Calculated properties

* SrCaZnSb2 (Cmc21): r²SCAN+rVV10 mean vibrational wavenumber of the Sr sublattice 97 cm^-1, mean vibrational wavenumber of the Ca sublattice 178 cm^-1, mean vibrational wavenumber of the Zn sublattice 121 cm^-1, mean vibrational wavenumber of the Sb sublattice 108 cm^-1
* NaLi2Sb (Fm-3m): r²SCAN mean vibrational wavenumber of the Na sublattice 144 cm^-1, mean vibrational wavenumber of the Li sublattice 284 cm^-1, mean vibrational wavenumber of the Sb sublattice 93 cm^-1
* Sr₃B₂S₆ (C2/c): r²SCAN mean vibrational wavenumber of the Sr sublattice 108 cm^-1, mean vibrational wavenumber of the B sublattice 630 cm^-1, mean vibrational wavenumber of the S sublattice 237 cm^-1
* Ba₂PO₃N (Pnma): r²SCAN mean vibrational wavenumber of the Ba sublattice 100 cm^-1, mean vibrational wavenumber of the P sublattice 599 cm^-1, mean vibrational wavenumber of the O sublattice 434 cm^-1, mean vibrational wavenumber of the N sublattice 520 cm^-1
* BiSnSbO6 (P-31c): r²SCAN mean vibrational wavenumber of the Bi sublattice 91 cm^-1, mean vibrational wavenumber of the Sn sublattice 210 cm^-1, mean vibrational wavenumber of the Sb sublattice 237 cm^-1, mean vibrational wavenumber of the O sublattice 436 cm^-1
* potassium beryllium oxalate (K₂Be(C₂O₄)₂) (Pnma): r²SCAN mean vibrational wavenumber of the K sublattice 125 cm^-1, mean vibrational wavenumber of the Be sublattice 711 cm^-1, mean vibrational wavenumber of the C sublattice 963 cm^-1, mean vibrational wavenumber of the O sublattice 513 cm^-1
* Sb4Se3 (R-3m): r²SCAN+rVV10 centroid of the phonon DOS 104 cm^-1, Debye temperature from the first moment of the phonon density of states 200 K, largest phonon band gap 0 cm^-1, zero-point energy 19.4 meV atom⁻¹, specific heat capacity at constant volume cV (T = 298 K) 0.235 J/(g K)
* Sr6TiRu2O12 (C2/m): r²SCAN centroid of the phonon DOS 295 cm^-1, Debye temperature from the first moment of the phonon density of states 567 K, largest phonon band gap 50 cm^-1, zero-point energy 55.0 meV atom⁻¹, specific heat capacity at constant volume cV (T = 298 K) 0.446 J/(g K)
* ZnSiAs2 (R3m): r²SCAN mean vibrational wavenumber of the Zn sublattice 160 cm^-1, mean vibrational wavenumber of the Si sublattice 304 cm^-1, mean vibrational wavenumber of the As sublattice 174 cm^-1
* As2Se3 (C2/m): r²SCAN+rVV10 mean vibrational wavenumber of the As sublattice 139 cm^-1, mean vibrational wavenumber of the Se sublattice 130 cm^-1
* copper indium disulfide (CuInS₂) (Pna2₁): r²SCAN mean vibrational wavenumber of the Cu sublattice 110 cm^-1, mean vibrational wavenumber of the In sublattice 123 cm^-1, mean vibrational wavenumber of the S sublattice 262 cm^-1
* BiAlO3 (Pmc21): r²SCAN mean vibrational wavenumber of the Bi sublattice 105 cm^-1, mean vibrational wavenumber of the Al sublattice 416 cm^-1, mean vibrational wavenumber of the O sublattice 438 cm^-1
* TlMoO₂(PO₄) (Fddd): r²SCAN mean vibrational wavenumber of the Tl sublattice 39 cm^-1, mean vibrational wavenumber of the Mo sublattice 267 cm^-1, mean vibrational wavenumber of the P sublattice 635 cm^-1, mean vibrational wavenumber of the O sublattice 481 cm^-1
* C₆H₈N₂ (P2₁/c): r²SCAN+rVV10 mean vibrational wavenumber of the C sublattice 832 cm^-1, mean vibrational wavenumber of the H sublattice 1636 cm^-1, mean vibrational wavenumber of the N sublattice 685 cm^-1
* C10H14B2Cl4MnN2O4 (P-1): r²SCAN+rVV10 mean vibrational wavenumber of the Cl sublattice 152 cm^-1
* InSnSe (P-3m1): r²SCAN+rVV10 mean vibrational wavenumber of the In sublattice 108 cm^-1, mean vibrational wavenumber of the Sn sublattice 130 cm^-1, mean vibrational wavenumber of the Se sublattice 126 cm^-1
* CaHfV₂O₈ (I4̄m2): r²SCAN mean vibrational wavenumber of the Ca sublattice 253 cm^-1, mean vibrational wavenumber of the Hf sublattice 137 cm^-1, mean vibrational wavenumber of the V sublattice 430 cm^-1, mean vibrational wavenumber of the O sublattice 440 cm^-1
* YAgSe2 (P212121): r²SCAN mean vibrational wavenumber of the Ag sublattice 67 cm^-1, mean vibrational wavenumber of the Y sublattice 133 cm^-1, mean vibrational wavenumber of the Se sublattice 136 cm^-1
* CaNiP₂O₇ (P1̄): r²SCAN+U mean vibrational wavenumber of the Ca sublattice 201 cm^-1, mean vibrational wavenumber of the Ni sublattice 199 cm^-1, mean vibrational wavenumber of the P sublattice 648 cm^-1, mean vibrational wavenumber of the O sublattice 525 cm^-1
* AuIrS₂ (R3̄m): r²SCAN mean vibrational wavenumber of the Au sublattice 78 cm^-1, mean vibrational wavenumber of the Ir sublattice 164 cm^-1, mean vibrational wavenumber of the S sublattice 359 cm^-1
* NiCuSb₂ (P3̄m1): r²SCAN mean vibrational wavenumber of the Ni sublattice 175 cm^-1, mean vibrational wavenumber of the Cu sublattice 128 cm^-1, mean vibrational wavenumber of the Sb sublattice 119 cm^-1
* BaAg₂Ta₂O₇ (I4/mmm): r²SCAN mean vibrational wavenumber of the Ag sublattice 78 cm^-1, mean vibrational wavenumber of the Ba sublattice 130 cm^-1, mean vibrational wavenumber of the Ta sublattice 169 cm^-1, mean vibrational wavenumber of the O sublattice 400 cm^-1
* zinc metavanadate (ZnV₂O₆) (Pbcn): r²SCAN mean vibrational wavenumber of the Zn sublattice 162 cm^-1, mean vibrational wavenumber of the V sublattice 353 cm^-1, mean vibrational wavenumber of the O sublattice 456 cm^-1
* Bi₂Te (P3̄m1): r²SCAN+rVV10 mean vibrational wavenumber of the Bi sublattice 72 cm^-1, mean vibrational wavenumber of the Te sublattice 87 cm^-1